| Compound | System | Method | Result |
|---|---|---|---|
| ligand redistribution AlCl3(g) + AlH(CH3)2(g) → AlHCl2(g) + Al(CH3)2Cl(g) | - | ωB97X-D3(BJ) | length of the first reactant's aluminum–chlorine bond undergoing reaction 2.07 Å; Al–Cl Mayer bond order in the first reactant (reacting bond) 1.27; net charge on the Al atom in reactant 1 by Hirshfeld partitioning 0.54 e; reacting Al-H bond distance in reactant 2 1.59 Å; Mayer bond order of the reacting Al-H bond in the second reactant 0.94; net atomic charge of Al in the second reactant from Hirshfeld analysis 0.55 e |
| vapor-phase SiF2 insertion into a bond of Al(CH3)2Cl producing Al(SiClF2)(CH3)2 | - | ωB97X-D3(BJ) | length of the first reactant's aluminum–chlorine bond undergoing reaction 2.11 Å; Al–Cl Mayer bond order in the first reactant (reacting bond) 1.14; net charge on the Al atom in reactant 1 by Hirshfeld partitioning 0.58 e |
| the product complex of the gas-phase ligand exchange PtCl2(CO)2 + AlH3 → PtHCl(CO)2 + AlH2Cl | singlet | ωB97X-D3(BJ) | d(Al–Cl) for the bond formed by the reaction 2.14 Å; Mayer bond index of the Al-Cl bond that the reaction creates 1.03 |
| gaseous AlCl2(NMe2) | - | PBE0-D3(BJ) | R(Al-Cl), central atom-ligand 2.084 Å; R(Al-N), central atom-ligand 1.751 Å; q(Al) of the central atom, IAO 1.08 e; net atomic charge of the central aluminum atom by Bader partitioning 2.40 e |
| exit-channel complex of the gas-phase MoO2Cl2 + Al(C2H5)3 → MoO2(C2H5)Cl + Al(C2H5)2Cl ligand exchange | singlet | ωB97X-D3(BJ) | d(Al–Cl) for the bond formed by the reaction 2.27 Å; Mayer bond index of the Al-Cl bond that the reaction creates 0.62 |
| an intermediate of the gas-phase ligand exchange AlCl3 + AlH3 → AlHCl2 + AlH2Cl | singlet, with both the old and the new bonds | ωB97X-D3(BJ) | d(Al–Cl) for the bond formed by the reaction 2.31 Å; Mayer bond index of the Al-Cl bond that the reaction creates 0.61 |
| intermediate of the gas-phase ligand exchange ScCp2Cl + AlH3 → ScHCp2 + AlH2Cl | singlet, with both the old and the new bonds | ωB97X-D3(BJ) | d(Al–Cl) for the bond formed by the reaction 2.27 Å; Mayer bond index of the Al-Cl bond that the reaction creates 0.66 |
| intermediate species in the vapor-phase ligand exchange of AlCl3 with Al(CH3)3 producing Al(CH3)Cl2 and Al(CH3)2Cl | singlet, with both the old and the new bonds | ωB97X-D3(BJ) | r_Al–Cl (bond cleaved in the reaction) 2.23 Å; Al–Cl Mayer BO (bond cleaved in the reaction) 0.74; r_Al–C (bond cleaved in the reaction) 2.17 Å; Al–C Mayer BO (bond cleaved in the reaction) 0.52; d(Al–C) for the bond formed by the reaction 2.05 Å; Mayer bond index of the Al-C bond that the reaction creates 0.74 |
| gaseous AlCl2(OiPr) | name: dichloro(isopropoxo)aluminium | ωB97X-D3(BJ) | aluminum–chlorine distance (centre to ligand) 2.082 Å; distance between the aluminum and oxygen atoms 1.666 Å; θ(Cl–Al–Cl) 118 deg; min ∠Cl-Al-O 119 deg; largest angle subtended at Al by Cl and O 123 deg |
| transition state for the gas-phase ligand-exchange reaction CuCl + AlH(CH3)2 → CuH + Al(CH3)2Cl | singlet path, step 1 of 2 | ωB97X-D3(BJ) | d(Al–Cl) for the bond formed by the reaction 2.33 Å; Mayer bond index of the Al-Cl bond that the reaction creates 0.58 |
| exit-channel complex of the gas-phase InCl3 + AlH3 → InHCl2 + AlH2Cl ligand exchange | singlet | ωB97X-D3(BJ) | d(Al–Cl) for the bond formed by the reaction 2.10 Å; Mayer bond index of the Al-Cl bond that the reaction creates 1.18 |
| ligand redistribution ScCl3(g) + Al(CH3)3(g) → Sc(CH3)Cl2(g) + Al(CH3)2Cl(g) | - | ωB97X-D3(BJ) | length of the newly formed Al–Cl bond in the second product 2.11 Å; BO_Mayer(Al–Cl) of the new bond in product 2 1.14; Hirshfeld charge of the aluminum atom in the second product 0.58 e |
| gaseous AlCl2(NSi2H6) | name: dichloro(disilylamido)aluminium | ωB97X-D3(BJ) | aluminum–chlorine distance (centre to ligand) 2.079 Å; distance between the aluminum and nitrogen atoms 1.761 Å; θ(Cl–Al–Cl) 119 deg; min ∠Cl-Al-N 117 deg; largest angle subtended at Al by Cl and N 124 deg |